Calculated properties

r2SCAN+rVV10 gives wurtzite AlN co-doped with Zn (16.7% of cation sites) and Ta (8.33% of cation sites) (unstressed, disorder represented by a single Al36Zn8Ta4N48 quasirandom cell) a mass density ρ of 4.587 g/cc, an effective polar phonon frequency perpendicular to c of 617 cm-1 and an effective polar phonon frequency parallel to c of 565 cm-1.